Simulation summary

| formula | symmetry | method | result |
|---|---|---|---|
| delafossite silver indium oxide | R-3m | r2SCAN | nearest neighbours (Ag–O) 2.08 Å; nearest neighbours (In–O) 2.18 Å |
| vanadium dioxide(M1) | - | r2SCAN+U | nearest neighbours (V–O) 1.80 Å |
| tetragonal Na<sub>2</sub>PaBr<sub>6</sub> | P4<sub>2</sub>/mnm | r2SCAN+rVV10 | nearest neighbours (Pa–Br) 2.81 Å; nearest neighbours (Na–Br) 2.91 Å |
| monoclinic Sm<sub>2</sub>CoScO<sub>6</sub> | P2<sub>1</sub>/c | r2SCAN | nearest neighbours (Co–O) 1.92 Å; nearest neighbours (Sc–O) 2.06 Å; nearest neighbours (Sm–O) 2.32 Å |